AlN in P63mc, I2 stacking fault on (0001), under 2% tensile biaxial strain in the plane
functional: r²SCAN
remark: not checked against measurements
fault energy: 279 mJ/m²